First-principles data

isolated neutral Si–Tc diatomic system, putative electronic ground state; scalar-relativistic r²SCAN; energy of the next electron configuration found above the lowest at 0.7 Å separation 0.66 eV; energy of the next electron configuration found above the lowest at 0.8 Å separation 0.62 eV; energy of the next electron configuration found above the lowest at 0.9 Å separation 0.17 eV; energy of the next electron configuration found above the lowest at 1 Å separation 0.97 eV; energy of the next electron configuration found above the lowest at 1.1 Å separation 0.92 eV; energy of the next electron configuration found above the lowest at 1.2 Å separation 0.24 eV